First-principles data

Task: estimate the r2SCAN result for the (20-1) facet of calcium nickel ruthenium oxide (Ca2NiRuO6) (C2/m) (terminated by a half layer of O, with a half layer of Ru, a half layer of O and Ca beneath).
Answer: energy of filled surface states above the top of the valence band 0.11 eV and mean in-plane tensile surface stress -1.1 N/m

Task: estimate the r2SCAN result for the (110) surface of Y2Au2In (P4/mbm) (ending in Y over 2 In).
Answer: E_vac − EF 3.54 eV